{"formula": "amorphous InGaZnO4 of low density (5.24 g/cm³)", "case": "O atom (neighbours Ga at 1.83 Å (which has 4 O), In at 2.08 Å (5 O), Zn at 2.18 Å (4 O), In at 2.36 Å (6 O)), defect-free, quenched sample 3, 1 eV broadening, energy scale calibrated to ZnO's measured peak", "xc": "r2SCAN with a full core hole", "remark": "such values missed their lab check; a learned potential made the glass", "X-ray absorption onset E_onset at the O K edge (0.25 Mb criterion) [eV]": 531.92, "normalized first moment of the O K-edge XAS spectrum over 528–548 eV [eV]": 538.60, "O K-edge XAS peak position (1st of 3 peaks) [eV]": 533.9, "O K-edge XAS peak position (peak 2 of 3) [eV]": 538.4, "O K-edge photoabsorption peak location (no. 3 of 3) [eV]": 544.7}
{"formula": "indium zinc oxide (amorphous, 1 In per 1 Zn)", "case": "O atom (of those within 4 Å) whose 1s level changes most at an O vacancy (charge 0)", "xc": "LAK with a full core hole on r2SCAN geometries", "remark": "such values missed their lab check; a learned potential made the glass; some sites may ionize in a larger cell; some sites aren't minima in HSE06; some sites include a lasting rearrangement of the glass", "⟨E_onset⟩ of the O K edge (mean of 15 sites, σ_abs = 0.25 Mb, broadening 1 eV, aligned to exp. ZnO peak) [eV]": 531.35, "oxygen K-edge X-ray absorption threshold, lowest of 15 sites, taken where the cross section reaches 0.25 Mb with 1 eV broadening and calibration against the measured peak of ZnO [eV]": 530.78, "15-site maximum of the O K-shell photoabsorption threshold Eth (0.25 Mb crossing, 1 eV smearing, calibrated to the experimental ZnO peak position) [eV]": 532.18, "site-to-site variation in the oxygen K-edge onset (1σ, 15 sites) [eV]": 0.36, "site-averaged oxygen K-edge X-ray absorption onset for the 5 atoms bound to 2 indium and 2 zinc (taken at 0.25 Mb after 1 eV broadening and calibration to the experimental peak of ZnO) [eV]": 531.28, "site-averaged oxygen K-edge X-ray absorption onset for the 5 atoms bound to 1 indium and 3 zinc (taken at 0.25 Mb after 1 eV broadening and calibration to the experimental peak of ZnO) [eV]": 531.65}
{"formula": "amorphous In-Ga-Zn-O (In:Ga:Zn = 10:1:1)", "case": "O atom (neighbours In at 2.06 Å (which has 5 O), In at 2.08 Å (6 O), In at 2.18 Å (5 O)), quenched structure 3, no defects, broadening of 1 eV, energy axis shifted so the ZnO peak matches experiment", "xc": "r2SCAN with half a core hole", "remark": "such values missed their lab check; a learned potential made the glass", "X-ray absorption onset E_onset at the O K edge (0.25 Mb criterion) [eV]": 531.02, "normalized first moment of the O K-edge XAS spectrum over 528–548 eV [eV]": 538.31, "O K-edge XAS peak position (1st of 4 peaks) [eV]": 533.2, "O K-edge XAS peak position (peak 2 of 4) [eV]": 536.1, "O K-edge photoabsorption peak location (no. 3 of 4) [eV]": 540.6, "energy of the 4th of 4 peaks in the oxygen K-edge X-ray absorption spectrum [eV]": 544.2}
{"formula": "amorphous In-Ga-Zn-O (In:Ga:Zn = 2:1:2)", "case": "O atom (neighbours Zn at 2.10 Å (which has 6 O), In at 2.11 Å (6 O), In at 2.20 Å (5 O), In at 2.28 Å (6 O)), quenched structure 4, no defects, broadening of 1 eV, energy axis shifted so the ZnO peak matches experiment", "xc": "r2SCAN with a full core hole", "remark": "such values missed their lab check; a learned potential made the glass", "X-ray absorption onset E_onset at the O K edge (0.25 Mb criterion) [eV]": 531.27, "normalized first moment of the O K-edge XAS spectrum over 528–548 eV [eV]": 538.20, "O K-edge XAS peak position (1st of 5 peaks) [eV]": 532.6, "O K-edge XAS peak position (peak 2 of 5) [eV]": 535.1, "O K-edge photoabsorption peak location (no. 3 of 5) [eV]": 537.3, "energy of the 4th of 5 peaks in the oxygen K-edge X-ray absorption spectrum [eV]": 539.3}
{"formula": "amorphous In-Ga-Zn-O (In:Ga:Zn = 3:1:2)", "case": "O atom (neighbours Ga at 1.90 Å (which has 5 O), Zn at 1.91 Å (5 O), In at 2.08 Å (5 O); 2.57 Å from the defect) at an O vacancy (charge +2; the missing O was bonded to 3 In and 1 Zn; nearest metals In at 2.4 Å, In at 2.5 Å, In at 2.6 Å, Zn at 2.8 Å and In at 3.5 Å), 1 eV broadening, energies calibrated against the measured ZnO peak", "xc": "LAK with a full core hole on r2SCAN geometries", "remark": "such values missed their lab check; a learned potential made the glass", "X-ray absorption onset E_onset at the O K edge (0.25 Mb criterion) [eV]": 531.49, "normalized first moment of the O K-edge XAS spectrum over 528–548 eV [eV]": 538.57, "O K-edge XAS peak position (1st of 3 peaks) [eV]": 533.8, "O K-edge XAS peak position (peak 2 of 3) [eV]": 541.9, "O K-edge photoabsorption peak location (no. 3 of 3) [eV]": 544.1}
{"formula": "amorphous In-Ga-Zn-O (In:Ga:Zn = 4:2:3)", "case": "O atom (neighbours Ga at 1.87 Å (which has 4 O), In at 2.13 Å (4 O), In at 2.16 Å (5 O); 2.76 Å from the defect) at an O vacancy (charge 0; the missing O was bonded to 1 In, 1 Ga and 2 Zn; nearest metals Ga at 1.7 Å, Zn at 1.9 Å, Zn at 2.0 Å, In at 2.9 Å and Ga at 3.2 Å), 1 eV broadening, energies calibrated against the measured ZnO peak", "xc": "LAK with a full core hole on r2SCAN geometries", "remark": "such values missed their lab check; a learned potential made the glass", "X-ray absorption onset E_onset at the O K edge (0.25 Mb criterion) [eV]": 531.17, "normalized first moment of the O K-edge XAS spectrum over 528–548 eV [eV]": 538.56, "O K-edge XAS peak position (1st of 3 peaks) [eV]": 533.4, "O K-edge XAS peak position (peak 2 of 3) [eV]": 536.6, "O K-edge photoabsorption peak location (no. 3 of 3) [eV]": 539.4}
{"formula": "amorphous In-Ga-Zn-O (In:Ga:Zn = 1:1:4)", "case": "O atom (neighbours Zn at 1.89 Å (which has 3 O), Zn at 2.05 Å (5 O), Zn at 2.06 Å (4 O), Zn at 2.15 Å (4 O); 2.86 Å from the defect) at an O vacancy (charge 0; the missing O was bonded to 4 Zn; nearest metals Zn at 1.7 Å, Zn at 1.8 Å, Zn at 2.0 Å, Zn at 2.1 Å and Zn at 2.8 Å), 1 eV broadening, energies calibrated against the measured ZnO peak", "xc": "r2SCAN with half a core hole", "remark": "such values missed their lab check; a learned potential made the glass", "X-ray absorption onset E_onset at the O K edge (0.25 Mb criterion) [eV]": 531.24, "normalized first moment of the O K-edge XAS spectrum over 528–548 eV [eV]": 538.54, "O K-edge XAS peak position (1st of 4 peaks) [eV]": 533.6, "O K-edge XAS peak position (peak 2 of 4) [eV]": 536.2, "O K-edge photoabsorption peak location (no. 3 of 4) [eV]": 539.0, "energy of the 4th of 4 peaks in the oxygen K-edge X-ray absorption spectrum [eV]": 544.7}
{"formula": "indium gallium oxide (amorphous, 3 In per 1 Ga)", "case": "O atom (neighbours Ga at 1.79 Å (which has 4 O), In at 2.08 Å (5 O), In at 2.12 Å (6 O)), quenched structure 2, no defects, broadening of 1 eV, energy axis shifted so the ZnO peak matches experiment", "xc": "LAK with a full core hole on r2SCAN geometries", "remark": "such values missed their lab check; a learned potential made the glass", "X-ray absorption onset E_onset at the O K edge (0.25 Mb criterion) [eV]": 532.03, "normalized first moment of the O K-edge XAS spectrum over 528–548 eV [eV]": 538.57, "O K-edge XAS peak position (1st of 4 peaks) [eV]": 533.9, "O K-edge XAS peak position (peak 2 of 4) [eV]": 536.5, "O K-edge photoabsorption peak location (no. 3 of 4) [eV]": 540.3, "energy of the 4th of 4 peaks in the oxygen K-edge X-ray absorption spectrum [eV]": 543.4}
{"formula": "amorphous In-Ga-Zn oxide (In:Ga:Zn = 5:1:3)", "case": "O atom (of those within 4 Å) whose 1s level changes most at an O vacancy (charge +2)", "xc": "LAK with a full core hole on r2SCAN geometries", "remark": "such values missed their lab check; a learned potential made the glass; some sites aren't minima in HSE06; some sites include a lasting rearrangement of the glass", "⟨E_onset⟩ of the O K edge (mean of 16 sites, σ_abs = 0.25 Mb, broadening 1 eV, aligned to exp. ZnO peak) [eV]": 531.44, "oxygen K-edge X-ray absorption threshold, lowest of 16 sites, taken where the cross section reaches 0.25 Mb with 1 eV broadening and calibration against the measured peak of ZnO [eV]": 530.90, "16-site maximum of the O K-shell photoabsorption threshold Eth (0.25 Mb crossing, 1 eV smearing, calibrated to the experimental ZnO peak position) [eV]": 532.17, "site-to-site variation in the oxygen K-edge onset (1σ, 16 sites) [eV]": 0.42, "site-averaged oxygen K-edge X-ray absorption onset for the 3 atoms bound to 2 indium and 2 zinc (taken at 0.25 Mb after 1 eV broadening and calibration to the experimental peak of ZnO) [eV]": 530.93, "site-averaged oxygen K-edge X-ray absorption onset for the 4 atoms bound to 3 indium and 1 zinc (taken at 0.25 Mb after 1 eV broadening and calibration to the experimental peak of ZnO) [eV]": 531.54}
{"formula": "amorphous In-Ga-Zn oxide (In:Ga:Zn = 3:1:1)", "case": "O atom (of those within 4 Å) whose 1s level changes most at an O vacancy (charge 0)", "xc": "r2SCAN with a full core hole", "remark": "such values missed their lab check; a learned potential made the glass; some sites may ionize in a larger cell; some sites include a lasting rearrangement of the glass", "⟨E_onset⟩ of the O K edge (mean of 16 sites, σ_abs = 0.25 Mb, broadening 1 eV, aligned to exp. ZnO peak) [eV]": 531.75, "oxygen K-edge X-ray absorption threshold, lowest of 16 sites, taken where the cross section reaches 0.25 Mb with 1 eV broadening and calibration against the measured peak of ZnO [eV]": 530.22, "16-site maximum of the O K-shell photoabsorption threshold Eth (0.25 Mb crossing, 1 eV smearing, calibrated to the experimental ZnO peak position) [eV]": 532.52, "site-to-site variation in the oxygen K-edge onset (1σ, 16 sites) [eV]": 0.60, "mean O K-edge absorption onset over the 3 sites bonded to 3 In (cross-section threshold 0.25 Mb, 1 eV broadening, calibrated to the measured ZnO peak) [eV]": 530.78, "site-averaged oxygen K-edge X-ray absorption onset for the 3 atoms bound to 3 indium and 1 gallium (taken at 0.25 Mb after 1 eV broadening and calibration to the experimental peak of ZnO) [eV]": 531.78}
{"formula": "amorphous Ga2O3", "case": "O atom (neighbours Ga at 1.86 Å (which has 5 O), Ga at 1.90 Å (5 O), Ga at 1.92 Å (5 O)), defect-free, quenched sample 1, 1 eV broadening, energy scale calibrated to ZnO's measured peak", "xc": "r2SCAN with a full core hole", "remark": "such values missed their lab check; a learned potential made the glass", "X-ray absorption onset E_onset at the O K edge (0.25 Mb criterion) [eV]": 532.83, "normalized first moment of the O K-edge XAS spectrum over 528–548 eV [eV]": 539.11, "O K-edge XAS peak position (1st of 2 peaks) [eV]": 534.9, "O K-edge XAS peak position (peak 2 of 2) [eV]": 539.8}
{"formula": "amorphous In-Ga-Zn-O (In:Ga:Zn = 1:1:2)", "case": "O atom (neighbours Ga at 1.81 Å (which has 4 O), In at 2.04 Å (5 O), In at 2.17 Å (6 O)), defect-free cell from quench 4, reconstructed into a lower-energy geometry, 1 eV spectral smearing, energy scale anchored to the experimental peak of ZnO", "xc": "LAK with a full core hole on r2SCAN geometries", "remark": "such values missed their lab check; a learned potential made the glass", "X-ray absorption onset E_onset at the O K edge (0.25 Mb criterion) [eV]": 532.06, "normalized first moment of the O K-edge XAS spectrum over 528–548 eV [eV]": 538.43, "O K-edge XAS peak position (1st of 3 peaks) [eV]": 534.9, "O K-edge XAS peak position (peak 2 of 3) [eV]": 538.0, "O K-edge photoabsorption peak location (no. 3 of 3) [eV]": 540.0}
{"formula": "amorphous In-Ga-Zn-O (In:Ga:Zn = 1:3:2)", "case": "O atom (of a hydroxyl; neighbours Zn at 2.04 Å (which has 4 O), In at 2.13 Å (5 O), Zn at 2.36 Å (5 O); H at 0.971 Å; 0.97 Å from the defect) at interstitial H (charge +1; as a hydroxyl; nearest metals Zn at 2.4 Å, Zn at 2.5 Å, In at 2.6 Å, Zn at 2.7 Å and Zn at 3.0 Å), 1 eV broadening, energies calibrated against the measured ZnO peak", "xc": "r2SCAN with a full core hole", "remark": "such values missed their lab check; a learned potential made the glass", "X-ray absorption onset E_onset at the O K edge (0.25 Mb criterion) [eV]": 533.27, "normalized first moment of the O K-edge XAS spectrum over 528–548 eV [eV]": 539.12, "energy of the absorption maximum in the single-peaked O K-edge spectrum [eV]": 535.9}
{"formula": "indium zinc oxide (amorphous, 1 In per 3 Zn)", "case": "O atom (neighbours Zn at 2.02 Å (which has 4 O), Zn at 2.04 Å (4 O), Zn at 2.05 Å (4 O), In at 2.20 Å (5 O); 2.07 Å from the defect) at an O vacancy (charge +2; the missing O was bonded to 1 In and 3 Zn; nearest metals Zn at 1.9 Å, In at 2.6 Å, Zn at 2.7 Å, Zn at 2.7 Å and Zn at 3.1 Å), 1 eV broadening, energies calibrated against the measured ZnO peak", "xc": "r2SCAN with a full core hole", "remark": "such values missed their lab check; a learned potential made the glass", "X-ray absorption onset E_onset at the O K edge (0.25 Mb criterion) [eV]": 531.51, "normalized first moment of the O K-edge XAS spectrum over 528–548 eV [eV]": 538.30, "O K-edge XAS peak position (1st of 3 peaks) [eV]": 533.6, "O K-edge XAS peak position (peak 2 of 3) [eV]": 540.7, "O K-edge photoabsorption peak location (no. 3 of 3) [eV]": 542.9}
{"formula": "amorphous In-Ga-Zn oxide (In:Ga:Zn = 5:1:6)", "case": "O atom (neighbours Zn at 1.95 Å (which has 4 O), In at 2.04 Å (5 O), In at 2.09 Å (6 O)), defect-free, quenched sample 4, 1 eV broadening, energy scale calibrated to ZnO's measured peak", "xc": "r2SCAN with half a core hole", "remark": "such values missed their lab check; a learned potential made the glass", "X-ray absorption onset E_onset at the O K edge (0.25 Mb criterion) [eV]": 531.21, "normalized first moment of the O K-edge XAS spectrum over 528–548 eV [eV]": 538.48, "O K-edge XAS peak position (1st of 3 peaks) [eV]": 535.1, "O K-edge XAS peak position (peak 2 of 3) [eV]": 538.0, "O K-edge photoabsorption peak location (no. 3 of 3) [eV]": 540.3}
{"formula": "amorphous In-Ga-Zn oxide (In:Ga:Zn = 2:1:1)", "case": "O atom (neighbours Zn at 1.94 Å (which has 4 O), In at 2.05 Å (6 O), In at 2.11 Å (6 O)), defect-free, quenched sample 4, 1 eV broadening, energy scale calibrated to ZnO's measured peak", "xc": "r2SCAN with a full core hole", "remark": "such values missed their lab check; a learned potential made the glass", "X-ray absorption onset E_onset at the O K edge (0.25 Mb criterion) [eV]": 531.00, "normalized first moment of the O K-edge XAS spectrum over 528–548 eV [eV]": 538.73, "O K-edge XAS peak position (1st of 4 peaks) [eV]": 533.6, "O K-edge XAS peak position (peak 2 of 4) [eV]": 537.6, "O K-edge photoabsorption peak location (no. 3 of 4) [eV]": 541.9, "energy of the 4th of 4 peaks in the oxygen K-edge X-ray absorption spectrum [eV]": 544.2}